First-principles data

PdCoO2(01-15)/GeAsSe(001) interface
functional: r2SCAN+rVV10
remark: this method failed a lab check: work of separation
work of separation W_sep: 1.30 J m-2

NiSb2(101)/Ge(100) interface
functional: r2SCAN+rVV10
remark: this method failed a lab check: work of separation
work of separation W_sep: 1.34 J m-2